Relaxed structures from a DFT study of interstitial O at the As core of the 90° Shockley partial in GaAs (F-43m)

They can include metastable forms and reference structures, such as a clean host or a free molecule. Learned potentials proposed many of the starting structures, and made any amorphous part.

The defect in the dipole's cell (As288Ga288O, charge -3, net moment 1 μB), relaxed in r2SCAN:
577
Lattice="19.6274 -19.6999 0.0151 21.968 19.6999 -0.0305 0 0 16.0337" pbc="T T T"
As 20.45 -16.825 0.019
Ga 22.733 -15.994 0.015
As 15.705 -13.532 0.008
As 22.633 -13.535 0.008
Ga 18.015 -12.707 0.011
As 10.982 -10.27 0.014
As 17.98 -10.246 0.006
Ga 20.298 -9.431 0.003
As 20.33 -6.973 0.004
Ga 29.525 -6.179 0.005
Ga 8.601 -6.122 0.012
Ga 22.649 -6.149 -0.001
As 8.511 -3.663 0.016
As 22.767 -3.692 -0.001
As 29.582 -3.733 0
Ga 3.827 -2.866 0.018
Ga 18.187 -2.872 0
As 18.52 -0.427 0
Ga 20.843 0.416 -0.01
As 21.12 2.867 -0.009
Ga 16.632 3.756 -0.006
As 30.595 6.106 -0.011
As 16.707 6.189 -0.009
As 23.574 6.161 -0.012
Ga 32.952 6.931 -0.015
Ga 19.001 6.994 -0.01
Ga 25.906 6.976 -0.017
As 19.027 9.437 -0.011
As 25.946 9.439 -0.014
Ga 14.442 10.205 -0.007
Ga 21.324 10.265 -0.013
Ga 28.273 10.263 -0.011
As 14.426 12.63 0.009
As 21.293 12.715 -0.014
As 28.25 12.727 -0.017
Ga 23.592 13.543 -0.015
As 23.496 15.995 -0.016
Ga 18.875 16.797 -0.027
Ga 31.909 -2.993 0.135
As 3.491 -0.414 0.093
Ga 1.159 0.417 0.051
Ga 7.918 0.4 0.057
Ga 13.877 0.622 0.27
As 32.442 -0.6 0.547
Ga 11.639 0.614 1.304
As 12.241 -3.575 1.85
As 34.709 -0.603 1.759
Ga 12.179 -6.06 1.941
O 32.973 2.534 1.86
As 10.966 2.936 1.893
Ga 8.708 7.029 1.943
As 16.999 -16.829 2.026
Ga 19.293 -15.997 2.027
As 19.175 -13.54 2.016
As 26.053 -13.496 1.987
Ga 14.488 -12.747 2.015
Ga 21.477 -12.717 2.011
As 14.478 -10.265 2.007
As 21.443 -10.262 2.007
As 28.311 -10.241 1.985
Ga 30.615 -9.471 1.999
Ga 9.82 -9.406 2.022
Ga 16.807 -9.435 2.013
Ga 23.744 -9.431 2.005
As 16.844 -6.966 2.017
As 23.77 -6.984 2.004
As 30.61 -7.046 2.01
As 9.832 -6.909 2.012
Ga 32.919 -6.321 2.049
Ga 19.18 -6.153 2.01
Ga 26.077 -6.175 1.999
As 5.039 -3.672 2.028
As 19.306 -3.694 2.016
As 26.158 -3.732 1.999
Ga 28.466 -2.965 2.014
Ga 35.122 -3.018 1.97
Ga 21.647 -2.86 2.003
Ga 14.681 -2.814 1.977
As 28.706 -0.537 1.986
As 21.959 -0.412 1.992
Ga 17.487 0.409 2.027
Ga 24.323 0.416 1.953
Ga 39.29 0.413 2.004
As 4.252 2.874 2.004
As 17.704 2.868 1.997
As 24.599 2.869 1.978
Ga 34.451 3.605 1.979
Ga 20.006 3.699 1.999
Ga 26.961 3.673 1.974
Ga 6.5 3.762 1.961
Ga 13.207 3.827 1.964
As 27.074 6.143 1.98
As 34.128 6.076 1.99
As 13.27 6.244 1.993
As 20.123 6.154 1.996
Ga 15.576 6.99 1.998
Ga 22.433 6.985 1.995
Ga 29.424 6.952 1.997
As 15.586 9.419 2.002
As 22.474 9.442 1.994
As 29.457 9.438 1.99
Ga 17.876 10.243 1.993
Ga 24.789 10.269 1.992
As 17.842 12.683 1.988
As 24.768 12.729 1.992
Ga 20.124 13.525 1.988
Ga 27.085 13.567 1.995
As 20.024 15.972 1.983
Ga 22.298 16.814 1.982
As 21.987 19.271 1.996
As 32.898 -3.923 2.123
Ga 7.356 -2.794 2.064
As 15.2 -0.403 2.055
Ga 4.675 0.425 2.079
As 31.227 2.625 2.053
As 7.056 -0.338 2.207
Ga 30.973 0.201 2.321
As 11.752 -0.364 3.63
Ga 11.192 -2.755 3.91
As 38.099 -0.445 3.945
Ga 9.86 3.811 3.923
As 9.85 6.241 3.937
As 20.456 -16.827 4.028
Ga 22.741 -15.992 4.025
As 15.674 -13.574 4.02
As 22.63 -13.538 4.015
Ga 17.991 -12.734 4.018
Ga 24.919 -12.703 4.007
As 10.981 -10.285 4.02
As 17.97 -10.271 4.013
As 24.884 -10.253 4.006
Ga 13.301 -9.408 4.004
Ga 20.289 -9.446 4.011
Ga 27.181 -9.432 3.996
As 20.328 -6.988 4.009
As 27.198 -6.992 4.004
As 13.323 -6.914 3.98
Ga 22.644 -6.151 4.007
Ga 29.505 -6.205 4.017
Ga 15.677 -6.12 4.019
Ga 8.678 -6.011 4.023
As 29.559 -3.773 4.022
As 36.247 -3.776 4.004
As 15.772 -3.651 4.028
As 22.764 -3.698 4.005
As 8.707 -3.501 4.03
Ga 3.794 -2.878 4.019
Ga 18.153 -2.856 4.015
Ga 25.085 -2.868 4.007
As 3.459 -0.423 4.023
As 25.351 -0.417 3.995
Ga 35.659 0.315 3.986
Ga 1.136 0.413 4.013
Ga 14.048 0.396 4.043
Ga 20.845 0.415 4.02
Ga 27.677 0.404 3.996
As 35.475 2.789 4.042
As 14.279 2.871 3.951
As 21.134 2.867 3.999
As 28.063 2.852 4.01
As 7.58 3.001 3.99
Ga 16.574 3.686 3.996
Ga 23.466 3.699 3.994
Ga 37.775 3.657 4.023
As 16.68 6.14 4.002
As 30.573 6.132 4.022
As 23.589 6.161 3.993
Ga 32.942 6.911 4.008
Ga 12.139 7.031 3.994
Ga 18.979 6.967 4
Ga 25.923 6.984 3.992
As 19.011 9.418 3.999
As 12.134 9.453 3.997
As 25.969 9.455 3.991
Ga 14.448 10.203 4.015
Ga 21.31 10.252 3.997
Ga 28.302 10.297 3.996
As 14.43 12.618 4.037
As 21.276 12.704 3.995
As 28.311 12.782 3.992
Ga 16.694 13.491 3.994
Ga 23.576 13.531 3.992
As 23.469 15.984 3.989
Ga 18.86 16.814 3.98
Ga 31.84 -2.934 4.108
As 18.499 -0.411 4.072
Ga 30.451 3.665 4.136
As 32.279 -0.56 4.195
Ga 8.085 0.614 4.291
Ga 10.318 0.606 5.328
As 10.945 2.931 5.902
As 16.992 -16.848 6.046
Ga 19.286 -16.009 6.036
As 19.166 -13.549 6.024
As 26.05 -13.498 6.023
Ga 14.458 -12.779 6.017
Ga 21.471 -12.722 6.02
As 14.462 -10.288 6.003
As 21.439 -10.264 6.016
As 28.314 -10.249 5.995
Ga 16.794 -9.457 6.013
Ga 30.613 -9.46 6.013
Ga 9.82 -9.41 6.024
Ga 23.742 -9.427 6.006
As 16.842 -6.989 6.007
As 23.772 -6.975 6.01
As 30.611 -7.039 6.02
As 9.831 -6.914 6.024
Ga 19.176 -6.168 6.01
Ga 26.081 -6.154 6.006
Ga 12.175 -6.064 6.004
As 5.011 -3.702 6.012
As 19.303 -3.71 6.006
As 26.177 -3.705 6.013
As 12.229 -3.574 6.001
Ga 21.64 -2.874 6.007
Ga 28.489 -2.892 6.016
Ga 35.13 -2.946 6.021
Ga 7.315 -2.815 6.012
As 34.723 -0.561 6.042
As 21.946 -0.425 6.014
As 28.755 -0.449 5.997
Ga 24.26 0.427 6.002
Ga 39.245 0.386 5.968
As 4.245 2.877 6.016
As 17.684 2.862 6.007
As 24.578 2.876 6.011
Ga 34.114 3.504 6.016
Ga 13.232 3.724 5.964
Ga 20.001 3.685 6.001
Ga 26.931 3.695 6.019
Ga 6.504 3.762 6.018
As 34.097 6.029 6.007
As 20.119 6.144 6.002
As 13.259 6.172 5.982
As 27.067 6.16 6.005
Ga 8.712 7.015 5.957
Ga 15.557 6.969 6.007
Ga 22.433 6.973 5.999
Ga 29.418 6.973 6.028
As 15.578 9.407 6.022
As 22.471 9.431 5.998
As 29.452 9.451 6.01
Ga 17.869 10.24 6.003
Ga 24.786 10.255 5.997
As 17.834 12.683 6.005
As 24.757 12.713 5.993
Ga 20.115 13.532 5.997
Ga 27.072 13.544 5.99
As 20.015 15.983 5.992
Ga 22.293 16.821 5.992
As 21.99 19.279 5.986
Ga 32.912 -6.273 6.05
As 32.897 -3.874 6.085
Ga 14.636 -2.786 6.054
As 6.766 -0.403 6.091
Ga 31.127 0.244 6.138
Ga 4.487 0.413 6.056
Ga 17.309 0.416 6.07
As 31.664 2.725 6.056
As 14.917 -0.334 6.195
As 10.208 -0.389 7.632
Ga 10.819 -2.779 7.909
Ga 9.878 3.781 7.921
As 20.451 -16.832 8.037
Ga 22.733 -15.998 8.031
As 15.662 -13.568 8.024
As 22.629 -13.54 8.022
Ga 17.983 -12.734 8.024
Ga 24.908 -12.675 8.014
As 10.976 -10.284 8.029
As 17.961 -10.269 8.022
As 24.879 -10.234 8.012
Ga 13.306 -9.442 8.009
Ga 20.281 -9.445 8.019
Ga 27.182 -9.428 7.998
As 13.351 -6.962 7.986
As 20.318 -6.986 8.02
As 27.197 -6.989 8.007
Ga 15.697 -6.153 8.014
Ga 22.636 -6.156 8.015
Ga 29.5 -6.197 8.017
Ga 8.601 -6.123 8.029
As 29.558 -3.764 8.016
As 36.233 -3.781 8.037
As 8.511 -3.664 8.031
As 15.824 -3.694 8.009
As 22.748 -3.701 8.017
Ga 3.822 -2.867 8.028
Ga 18.182 -2.877 8.016
Ga 25.068 -2.864 8.01
As 18.514 -0.432 8.016
As 25.334 -0.414 8.012
As 38.201 -0.447 8.001
Ga 35.831 0.285 8.045
Ga 1.136 0.408 8.042
Ga 20.832 0.416 8.006
Ga 27.665 0.412 7.973
As 35.399 2.755 8.008
As 7.639 2.882 7.995
As 21.12 2.865 8.013
As 28.1 2.85 8.01
As 14.354 3.003 8.002
Ga 23.451 3.701 8.018
Ga 37.705 3.662 7.997
Ga 16.634 3.754 8.01
As 30.574 6.099 8.031
As 9.845 6.215 7.955
As 16.709 6.188 8.012
As 23.577 6.159 8.01
Ga 32.926 6.911 8.009
Ga 12.141 6.999 7.983
Ga 19.003 6.996 8.006
Ga 25.911 6.975 8.014
As 12.137 9.427 7.989
As 19.025 9.44 8.007
As 25.947 9.437 8.008
Ga 14.435 10.226 8.025
Ga 21.323 10.266 8.002
Ga 28.274 10.259 8.018
As 21.287 12.717 7.999
As 28.251 12.724 8.004
Ga 16.687 13.492 8.014
Ga 23.588 13.542 7.998
As 23.489 15.995 7.993
Ga 18.85 16.802 8.001
Ga 31.845 -2.947 8.084
As 3.476 -0.416 8.097
Ga 7.92 0.399 8.07
Ga 30.522 3.607 8.052
As 14.408 12.654 8.052
As 32.223 -0.563 8.158
Ga 13.881 0.622 8.284
Ga 11.641 0.614 9.319
As 12.24 -3.576 9.866
As 10.968 2.936 9.909
As 16.972 -16.837 10.022
Ga 19.272 -16.001 10.028
As 19.169 -13.544 10.025
As 26.055 -13.498 10.001
Ga 14.459 -12.772 10.03
Ga 21.473 -12.721 10.023
As 14.463 -10.282 10.022
As 21.439 -10.264 10.02
As 28.317 -10.241 9.997
Ga 30.627 -9.477 10.006
Ga 9.819 -9.407 10.037
Ga 16.795 -9.447 10.028
Ga 23.741 -9.43 10.019
As 30.622 -7.055 10.006
As 16.836 -6.976 10.033
As 23.769 -6.98 10.018
As 9.831 -6.91 10.027
Ga 19.172 -6.161 10.027
Ga 26.076 -6.165 10.01
Ga 12.178 -6.062 9.955
As 5.038 -3.669 10.04
As 19.295 -3.7 10.034
As 26.165 -3.715 10.009
Ga 21.632 -2.865 10.023
Ga 28.472 -2.909 10.004
Ga 35.133 -2.868 10.036
Ga 14.679 -2.816 9.993
As 28.731 -0.46 9.962
As 34.654 -0.494 10.007
As 21.904 -0.413 10.033
Ga 17.486 0.406 10.046
Ga 24.238 0.43 10.014
Ga 39.307 0.406 9.994
As 4.26 2.873 10.014
As 17.7 2.864 10.014
As 24.6 2.874 10.02
Ga 34.15 3.513 10.016
Ga 19.999 3.697 10.017
Ga 26.98 3.679 10.029
Ga 6.506 3.762 9.974
Ga 13.209 3.827 9.98
As 34.098 6.036 10.007
As 27.073 6.149 10.022
As 13.27 6.245 10.009
As 20.123 6.152 10.011
Ga 29.431 6.937 10.044
Ga 8.711 7.029 9.956
Ga 15.575 6.993 10.016
Ga 22.433 6.987 10.013
As 15.585 9.425 10.023
As 22.473 9.444 10.009
As 29.46 9.428 10.022
Ga 17.876 10.246 10.014
Ga 24.788 10.273 10.01
As 17.843 12.685 10.014
As 24.768 12.733 10.006
Ga 20.124 13.527 10.005
Ga 27.084 13.571 10.011
As 20.025 15.974 9.998
Ga 22.299 16.813 9.996
As 22 19.269 10.003
Ga 32.899 -6.212 10.074
As 32.879 -3.786 10.127
Ga 7.356 -2.793 10.078
As 15.199 -0.404 10.073
Ga 4.672 0.424 10.083
As 31.697 2.727 10.069
As 7.053 -0.337 10.218
Ga 31.103 0.283 10.155
As 11.751 -0.364 11.646
Ga 11.192 -2.755 11.926
Ga 35.904 0.369 11.879
Ga 9.861 3.812 11.94
As 20.463 -16.827 12.022
Ga 22.746 -15.995 12.03
As 15.688 -13.55 12.029
As 22.627 -13.542 12.027
Ga 18.004 -12.724 12.03
Ga 24.916 -12.714 12.019
As 10.982 -10.278 12.036
As 17.975 -10.263 12.027
As 24.874 -10.268 12.019
Ga 27.169 -9.461 12.006
Ga 13.304 -9.403 12.017
Ga 20.292 -9.442 12.025
As 20.329 -6.985 12.025
As 27.169 -7.031 12.013
As 13.322 -6.91 11.996
Ga 29.48 -6.302 12.007
Ga 22.644 -6.152 12.021
Ga 15.677 -6.118 12.035
Ga 8.678 -6.009 12.038
As 29.479 -3.894 11.993
As 36.257 -3.756 12.021
As 15.769 -3.65 12.046
As 22.761 -3.699 12.021
As 8.707 -3.499 12.045
Ga 3.799 -2.876 12.033
Ga 18.15 -2.857 12.036
Ga 25.08 -2.872 12.013
As 3.471 -0.421 12.035
As 25.34 -0.421 12.011
As 38.248 -0.431 12.01
Ga 1.153 0.416 12.018
Ga 27.665 0.381 11.953
As 28.142 2.819 12.032
As 35.445 2.82 12.014
As 14.276 2.871 11.969
As 21.121 2.869 12.019
As 7.58 3.004 12.006
Ga 16.57 3.682 12.012
Ga 23.448 3.708 12.01
Ga 37.754 3.686 11.996
As 16.68 6.135 12.015
As 9.851 6.244 11.953
As 23.584 6.169 12.015
Ga 32.943 6.92 12.011
Ga 12.142 7.034 12.011
Ga 18.979 6.962 12.014
Ga 25.918 6.996 12.015
As 19.015 9.411 12.012
As 12.136 9.459 12.013
As 25.967 9.465 12.012
Ga 14.443 10.23 12.025
Ga 21.312 10.252 12.013
Ga 28.301 10.304 12.013
As 14.425 12.657 12.038
As 21.283 12.704 12.008
As 28.31 12.788 12.008
Ga 16.7 13.507 12.017
Ga 23.58 13.534 12.007
As 23.476 15.986 12.002
Ga 18.88 16.814 12.005
Ga 31.711 -3.018 12.147
As 18.484 -0.412 12.102
Ga 14.046 0.396 12.06
Ga 20.821 0.418 12.06
Ga 30.6 3.557 12.092
As 30.599 6.067 12.058
Ga 8.082 0.615 12.305
As 31.224 -0.615 12.589
Ga 10.315 0.606 13.344
As 28.936 -0.599 13.789
As 34.897 -0.454 13.918
As 10.942 2.931 13.921
As 17.03 -16.827 14.013
Ga 19.315 -15.995 14.027
As 19.179 -13.537 14.037
As 26.05 -13.497 14.039
Ga 14.519 -12.716 14.034
Ga 21.481 -12.717 14.035
As 21.443 -10.261 14.032
As 14.489 -10.243 14.019
As 28.317 -10.247 14.011
Ga 30.62 -9.459 14.034
Ga 9.82 -9.407 14.038
Ga 16.818 -9.43 14.03
Ga 23.743 -9.432 14.023
As 16.854 -6.969 14.024
As 23.769 -6.983 14.026
As 30.617 -7.034 14.035
As 9.83 -6.911 14.04
Ga 19.188 -6.156 14.028
Ga 26.077 -6.182 14.021
Ga 12.175 -6.062 14.02
As 5.012 -3.697 14.03
As 19.311 -3.701 14.025
As 26.155 -3.737 14.021
As 12.227 -3.572 14.019
Ga 28.467 -2.994 13.988
Ga 21.648 -2.868 14.026
Ga 35.109 -2.919 14.007
Ga 7.316 -2.813 14.029
As 21.963 -0.421 14.038
Ga 24.285 0.425 14.023
Ga 39.354 0.417 14.004
As 4.241 2.879 14.03
As 17.677 2.861 14.025
As 24.579 2.877 14.01
Ga 13.229 3.725 13.983
Ga 19.993 3.687 14.02
Ga 26.932 3.687 13.978
Ga 34.278 3.667 14.044
Ga 6.502 3.762 14.034
As 20.116 6.145 14.02
As 34.167 6.137 14.017
As 13.256 6.175 14.001
As 27.07 6.154 14.015
Ga 8.714 7.016 13.975
Ga 15.556 6.967 14.015
Ga 22.427 6.979 14.016
Ga 29.425 6.964 14.026
As 15.58 9.405 14.021
As 22.47 9.436 14.016
As 29.455 9.446 14.018
Ga 17.874 10.229 14.014
Ga 24.783 10.263 14.014
As 17.851 12.67 14.007
As 24.758 12.719 14.011
Ga 20.131 13.526 14.013
Ga 27.072 13.55 14.006
As 20.04 15.977 14.007
Ga 22.316 16.82 14.012
As 22.059 19.282 14.019
Ga 32.919 -6.26 14.062
As 32.886 -3.836 14.103
Ga 14.634 -2.786 14.073
As 6.766 -0.401 14.109
Ga 4.487 0.416 14.075
Ga 17.299 0.417 14.096
As 31.932 2.8 14.123
As 14.911 -0.334 14.216
Ga 32.621 0.397 14.316
As 10.206 -0.388 15.65
Ga 10.818 -2.778 15.927
Ga 27.89 0.389 15.926
Ga 35.953 0.369 15.933
Ga 9.873 3.782 15.94
Ga 24.912 -12.67 16.031
As 24.886 -10.228 16.03
Ga 13.315 -9.43 16.028
Ga 27.191 -9.42 16.015
As 13.355 -6.952 16.004
As 27.215 -6.977 16.027
Ga 15.703 -6.146 16.032
As 36.255 -3.789 15.995
As 15.828 -3.689 16.027
Ga 25.093 -2.864 16.023
As 25.48 -0.423 15.966
As 38.265 -0.442 16.007
As 28.098 2.846 15.959
As 35.588 2.831 15.979
As 7.633 2.883 16.015
As 14.352 3.003 16.02
Ga 30.481 3.619 15.98
Ga 23.45 3.704 16.017
Ga 37.851 3.707 15.987
As 9.843 6.216 15.975
Ga 12.138 7.001 16.004
As 12.134 9.431 16.015
Ga 16.703 13.475 16.004
